First-principles data

At the DD-PBE0 on HSE06 geometries level, the complex formed by an In dopant on a Ga site and a Li dopant on a Ga site in gallium(III) nitride (charge -1, spin 1/2, about Cs symmetry, nucleus: Ga with 4 N at 1.93 to 1.96 Å, 1.94 Å from the atom with the most spin, mean of 2 alike) (remark: the isotropic part lacks core polarization) shows an isotropic ⁶⁹Ga hyperfine coupling a of -87.6 MHz and an axial ⁶⁹Ga hyperfine coupling b (A∥ = a + 2b) of -0.76 MHz. At the DD-PBE0 on HSE06 geometries level, a Li dopant on a Ga site in β-gallium(III) oxide (C2/m) (charge 0, spin 1, on the Ga site with 4 O at a mean 1.84 Å, about C1 symmetry, nucleus: Ga with 4 O at 1.82 to 1.89 Å, 3.54 Å from the atom with the most spin) (remark: the isotropic part lacks core polarization) shows an isotropic ⁶⁹Ga hyperfine coupling a of -40.1 MHz and an axial ⁶⁹Ga hyperfine coupling b (A∥ = a + 2b) of 0.68 MHz.